## orthorhombic In$_{3}$Ga$_{2}$P$_{5}$(010) surface [Imm2], film thickness 10.1 Å
PET-MAD-S 1.6 (machine-learned potential) results
surface energy γ: 0.77 J/m^2

## SiP, Ge substituting for Si in a sheet, 1 in 32
LDA results
computed largest eigenvalue gap in the neighborhood of the Fermi level: 1.342 eV
computed energy gap between occupied and unoccupied states: 1.342 eV

## tetragonal Mg$_{4}$Ga$_{2}$N(110) surface [I4$_{1}$/amd], film thickness 7.5 Å
r2SCAN results
remark: doubtful
density of states within about 0.2 eV of the Fermi energy: 0.408 states/eV per atom

## RhPtSi [F-43m]
r2SCAN results
density of states within about 0.4 eV of the Fermi energy: 0.316 states/eV per atom

## cubic Sr$_{2}$MoAlO$_{6}$ [Fm$\bar{3}$m], neutral Vac$_\text{Al}$, periodic cell with 40 atoms
TM results
density of states within about 0.4 eV of the Fermi energy: 0.164 states/eV per atom
spin polarization around the Fermi energy: 29.85 %
total spin magnetic moment of the cell: 0.801 μB
highest spin moment of any atom: 0.280 μB

## orthorhombic La$_{2}$Pt$_{5}$Zn$_{5}$ [Pmmm]
LDA (VWN) results
density of states within about 0.4 eV of the Fermi energy: 0.469 states/eV per atom

## CsCl-type LaAg [Pm-3m], (110) surface, 8.0 Å film
WC results
remark: doubtful: it includes the strain energy of another functional's geometry
surface energy γ: 0.87 J/m^2

## trigonal In$_{3}$AlP$_{2}$As$_{2}$ [P3m1], neutral P$_\text{Al}$, supercell size: 32 atoms, reference: pure elements
HSE06 results
remark: doubtful: it includes the strain energy of another functional's geometry
defect formation energy: 3.00 eV

## tetragonal Sr$_{2}$Au$_{3}$AgGa$_{4}$ [P$\bar{4}$m2]
r2SCAN results
density of states within about 0.4 eV of the Fermi energy: 0.435 states/eV per atom

## monoclinic Hf$_{4}$Zr$_{3}$N$_{7}$ [C2/m], neutral Vac$_\text{Hf}$ (site 2 of 2), supercell size: 42 atoms, reference: pure elements
PBEsol results
defect formation energy: 3.22 eV

## orthorhombic Au$_{2}$Ag$_{3}$(010) surface [Fdd2], film thickness 10.5 Å
PBEsol results
remark: doubtful: a label or description may not fit the structure that was computed
density of states within about 0.2 eV of the Fermi energy: 0.306 states/eV per atom

## monoclinic NbCrS$_{5}$ [P2$_{1}$/m], nanosheet, 1L
rVV10 results
formation energy from the elements: -0.79 eV/atom

## Ca2ScPt4Si3 [C222], neutral Si-on-Pt antisite (site 2 of 3), 30-atom cell, from the pure elements
PBEsol results
defect formation energy: 1.47 eV

## rhombohedral RuIr$_{2}$Co$_{2}$ [R$\bar{3}$m]
PBEsol results
remark: without LO-TO splitting
highest phonon wavenumber at q = 0 (without LO–TO splitting): 266 cm^-1

## monoclinic Ta$_{2}$W$_{2}$MoRu$_{5}$ [P2/m], Ni$_\text{Ru}$ (next to 2 Mo, 5 Ru, 2 Ta and 4 W), 1 out of 15
r2SCAN+rVV10 results
density of states within about 0.4 eV of the Fermi energy: 0.602 states/eV per atom

## orthorhombic Hf$_{6}$MnZn$_{5}$ [Immm]
SevenNet-0 (machine-learned potential) results
formation energy from the elements: -0.21 eV/atom

## orthorhombic RbTlAu$_{2}$I$_{4}$(010) surface [I222], film thickness 8.5 Å
r2SCAN results
ionization potential (IP): 5.94 eV

## trigonal Ta$_{3}$Nb$_{2}$C$_{2}$N$_{3}$ [P3m1], Zr$_\text{Ta}$ (site 1 of 3), 1 out of 12
r2SCAN results
lattice parameter a: 2.995 Å
c-axis length: 14.35 Å
mean dopant-site bond length (CN = 6): 2.300 Å
relative change in volume per atom: 0.736 %

## trigonal dialuminum triselenide (Al$_{2}$Se$_{3}$) [P3m1], nanosheet, 1L
HSE06+D3(BJ) results
computed band-gap energy: 2.20 eV
observed: bulk Al2Se3 (wurtzite, P63mc): band gap 3.1 eV (298 K)

## hexagonal Zr$_{4}$AuGaN$_{2}$ [P$\bar{6}$m2], neutral Ga$_\text{Zr}$ (site 1 of 2), supercell size: 32 atoms, reference: pure elements
HSE06 results
remark: doubtful: it includes the strain energy of another functional's geometry
defect formation energy: 3.33 eV

## CaIn2SnO6 [R3], neutral In vacancy (site 1 of 2), 30-atom cell, from the pure elements
HSE06 results
remark: doubtful: it includes the strain energy of another functional's geometry
defect formation energy: 8.81 eV

## rhombohedral HgZnS$_{2}$ [R3m]
r2SCAN results
volume per atom: 22.6 Å^3/atom

## hexagonal GeSi$_{2}$C$_{2}$Sn [P6$_{3}$mc], neutral Sn$_\text{Si}$ (3-fold site), supercell size: 36 atoms, reference: pure elements
HSE06 results
remark: doubtful: it includes the strain energy of another functional's geometry
defect formation energy: -0.21 eV

## trigonal PtSeTe [P3m1], neutral Pt$_\text{i}$, periodic cell with 45 atoms
HSE06+D3(BJ) results
density of states within about 0.4 eV of the Fermi energy: 0.297 states/eV per atom

## cubic HgTl [Pm$\bar{3}$m]
SG4 results
formation energy from the elements: -0.02 eV/atom

## monoclinic VMoPt$_{4}$Si$_{6}$ [Pm], neutral antisite vanadium on the Pt sublattice (site 3 of 4), periodic cell with 24 atoms
r2SCAN results
mean radial displacement of the defect's first coordination shell (positive outward): 0.019 Å
maximum host-atom displacement: 0.142 Å

## orthorhombic RaPdO$_{2}$ [Cmcm]
PBEsol results
remark: doubtful
mean clamped-ion dielectric constant: 5.739
n$_{avg}$ (long-wavelength limit, mean over directions): 2.396

## monoclinic Sn$_{5}$Ge$_{7}$ [P2], neutral Vac$_\text{Ge}$ (site 4 of 4), periodic cell with 24 atoms
HSE06 results
density of states within about 0.4 eV of the Fermi energy: 0.196 states/eV per atom

## monoclinic Ti$_{5}$ZnGa$_{2}$ [C2/m], Au$_\text{Zn}$, 1 out of 4
r2SCAN results
lattice parameter a: 5.662 Å
b: 5.662 Å
c-axis length: 8.413 Å
mean dopant-site bond length (CN = 12): 2.876 Å
relative change in volume per atom: 0.519 %

## orthorhombic Na$_{4}$Ag$_{2}$PSb [Amm2], neutral Vac$_\text{P}$, supercell size: 32 atoms, reference: pure elements
vdW-DF3-opt1 results
remark: doubtful: it includes the strain energy of another functional's geometry
defect formation energy: 2.04 eV

## SrCaGa4 [F-43m], neutral Ca vacancy, 48-atom cell
mBEEF results
remark: doubtful
density of states within about 0.4 eV of the Fermi energy: 0.525 states/eV per atom

## MnFe5GeGa [Amm2]
r2SCAN results
computed band-gap energy: 0.00 eV